Ca₂Ni₁₂Ge₇ (#174) was studied in r²SCAN, where its free-carrier plasma frequency equals 2.42 eV, its Fermi velocity vF (rms) equals 2.12 ×10⁵ m/s, its ρλ equals 19.9 ×10⁻¹⁶ Ω m², its plasma frequency along the direction where it is lowest equals 1.99 eV, its largest intraband plasma frequency equals 3.11 eV and its resistivity scaling figure of merit ρλ for the best axis equals 12.9 ×10⁻¹⁶ Ω m².
Within r²SCAN, BaIn3Ge2 (C2/m) is found to have a free-carrier plasma frequency of 2.78 eV, a Fermi velocity vF (rms) of 5.39 ×10⁵ m/s, a ρλ of 36.0 ×10⁻¹⁶ Ω m², a plasma frequency along the direction where it is lowest of 2.42 eV, a largest intraband plasma frequency of 3.25 eV and a resistivity scaling figure of merit ρλ for the best axis of 26.5 ×10⁻¹⁶ Ω m².
NbNi₁₂Al₃ (#123) was studied in r²SCAN, where its free-carrier plasma frequency equals 2.31 eV, its Fermi velocity vF (rms) equals 2.17 ×10⁵ m/s, its ρλ equals 24.5 ×10⁻¹⁶ Ω m², its plasma frequency along the direction where it is lowest equals 1.61 eV, its largest intraband plasma frequency equals 2.59 eV and its resistivity scaling figure of merit ρλ for the best axis equals 19.4 ×10⁻¹⁶ Ω m².
Within r²SCAN, ordered NiGa₀.₅Al₁.₅ (#115) is found to have a free-carrier plasma frequency of 7.56 eV, a Fermi velocity vF (rms) of 8.95 ×10⁵ m/s, a ρλ of 7.95 ×10⁻¹⁶ Ω m², a plasma frequency along the direction where it is lowest of 7.07 eV, a largest intraband plasma frequency of 7.79 eV and a resistivity scaling figure of merit ρλ for the best axis of 7.43 ×10⁻¹⁶ Ω m².
Within r²SCAN, Ni2Rh6Pd (C2/m) is found to have a free-carrier plasma frequency of 4.61 eV, a Fermi velocity vF (rms) of 2.64 ×10⁵ m/s, a ρλ of 7.24 ×10⁻¹⁶ Ω m², a plasma frequency along the direction where it is lowest of 4.49 eV, a largest intraband plasma frequency of 4.75 eV and a resistivity scaling figure of merit ρλ for the best axis of 6.65 ×10⁻¹⁶ Ω m².
NiNTe (#14) was studied in r2SCAN+rVV10, where its free-carrier plasma frequency equals 2.56 eV, its Fermi velocity vF (rms) equals 3.48 ×10⁵ m/s, its ρλ equals 27.7 ×10⁻¹⁶ Ω m², its plasma frequency along the direction where it is lowest equals 0.37 eV, its largest intraband plasma frequency equals 3.27 eV and its resistivity scaling figure of merit ρλ for the best axis equals 17.1 ×10⁻¹⁶ Ω m².
Sr₂ZnIn₄Ga₃ (#115) was studied in r²SCAN, where its free-carrier plasma frequency equals 4.47 eV, its Fermi velocity vF (rms) equals 8.74 ×10⁵ m/s, its ρλ equals 23.2 ×10⁻¹⁶ Ω m², its plasma frequency along the direction where it is lowest equals 2.36 eV, its largest intraband plasma frequency equals 5.21 eV and its resistivity scaling figure of merit ρλ for the best axis equals 17.7 ×10⁻¹⁶ Ω m².
VMnAs₂ (#58) was studied in r²SCAN, where its free-carrier plasma frequency equals 3.08 eV, its Fermi velocity vF (rms) equals 3.78 ×10⁵ m/s, its ρλ equals 21.7 ×10⁻¹⁶ Ω m², its plasma frequency along the direction where it is lowest equals 2.87 eV, its largest intraband plasma frequency equals 3.46 eV and its resistivity scaling figure of merit ρλ for the best axis equals 16.8 ×10⁻¹⁶ Ω m².